r2SCAN gives Br replacing O in monoclinic hafnium oxide (P21/c) (at the O site with 3 Hf neighbors (average distance 2.08 Å), spin moment 1 μB in the 0 charge state and 0 μB in the -1 charge state) (remark: one charge would lose its carrier to a band; such values missed their lab check) a Franck–Condon relaxation energy in charge state 0 after a vertical transition from charge state -1 of 0.52 eV, a HR factor, q = 0, starting at the q = -1 geometry of 12, a ħΩ (charge 0, 0/-1 configuration coordinate) of 28 meV and a ħΩ (charge -1, 0/-1 configuration coordinate) of 24 meV.